The etch step (*O)3SiF + HF(g) + NH3(g) → (*O)2SiF2 + *OH + NH3(g) (HF breaking the Si-O back bond, with NH3 as the proton's relay) on α-quartz SiO$_{2}$(10$\bar{1}$0) at 7.6 vicinal silanol groups/nm² (simulation cell of 1.31 nm²) was studied in HSE06-D3(BJ)//r²SCAN+rVV10 (remark: not checked against measurements; a better way to the gas may need less; the reference surface relaxed to a lower form), where its desorption energy of the gas-phase product equals 0.36 eV.

Within LAK on r²SCAN geometries, an O atom (bonded to 2 In and 1 Ga; to 1 In, 1 Ga and 1 Zn without the defect; 2.50 Å from the defect) at an O vacancy holding two H (charge 0; as two H on metals; the missing O was bonded to 4 In; nearest metals In at 2.1 Å, In at 2.2 Å, In at 2.4 Å, In at 2.6 Å and In at 3.8 Å) in amorphous oxide with a metal composition of In:Ga:Zn = 3:1:1 (remark: such values missed their lab check; a learned potential made the glass; the structure isn't a minimum in HSE06) is found to have a C_Q (e²qQ/h) of ¹⁷O of 5.82 MHz.

Ru(dmpd)2* → Ru(CH$_{3}$C(CH)CHC(CH$_{2}$)CH$_{3}$)(dmpd)* + H* on Ru(10$\bar{1}$5) with 5.9 CO nm⁻² preadsorbed (1.69 nm² cell, dmpd: 2,4-dimethylpentadienyl) was studied in harmonic transition-state theory on RPBE//rev-vdW-DF2 (remark: may be too fast, as any rise to the separated fragments isn't counted; the reactant is unbound in this method, so this means little), where its log10(k$_{f}$/s⁻¹) at 200 °C equals 12.8, its log10(k$_{f}$/s⁻¹) at 300 °C equals 12.8 and its log10(k$_{f}$/s⁻¹) at 400 °C equals 12.8.

the transition-state structure for N diffusing into the Rh(100) slab (adsorbed nitrogen at 10.4 atoms per nm² (6 per cell), only the most loosely bound atom going subsurface, between its most favorable sites on the surface and at most 2.15 Å below it) was studied in rev-vdW-DF2, where its lower transverse-mode frequency of nitrogen in the rigid-lattice approximation equals 501 1/cm and its wavenumber ν̃ of the higher of two localised N modes across the path in a static lattice equals 775 1/cm.